optPBE-vdW gives a (111) slab of Zr₆In₂N (Fm3̄m, #225) (20.6 Å film) (remark: doubtful: it includes the strain energy of another functional's geometry) a surface energy of 1.64 J/m².